Within r2SCAN+rVV10, C$_{18}$H$_{14}$N$_2$O$_3$ (P$\bar{1}$) is found to have a distance to the next valence band of 0.00 eV.
Within r2SCAN+rVV10, C$_{20}$H$_{24}$N$_2$O$_{10}$ (P$\bar{1}$) is found to have a distance to the next valence band of 0.41 eV.
Within r2SCAN+rVV10, C$_{10}$H$_5$Cl$_4$NS$_2$ (P2$_1$) is found to have a distance to the next valence band of 0.12 eV.
C$_{16}$H$_{18}$S$_2$ (P$\bar{1}$) was studied in r2SCAN+rVV10, where its distance to the next valence band equals 0.03 eV.
Within r2SCAN, potassium hexacyanoplatinate(IV) (P$\bar{3}$1m) is found to have a distance to the next valence band of 0.01 eV.
Within r2SCAN, Mg1 O6 Pt1 Y2 (R3) is found to have a distance to the next valence band of 0.29 eV.
Mg2RhO2(BO3) (Pbam) was studied in r2SCAN, where its distance to the next valence band equals 0.00 eV.
Within r2SCAN, O5 Pr2 S2 Ti2 (I4/mmm) is found to have a distance to the next valence band of 0.00 eV.
Sr3Ca2Si2N6 (C2/c) was studied in r2SCAN, where its distance to the next valence band equals 0.08 eV.
MgZnSe2 (I-42d) was studied in r2SCAN+rVV10, where its distance to the next valence band equals 0.00 eV.
Li3Mg5GeBi3 (R3m) was studied in r2SCAN+rVV10, where its distance to the next valence band equals 0.00 eV.
Within r2SCAN+rVV10, Ba5As2O2 (Fmmm) is found to have a distance to the next valence band of 0.00 eV.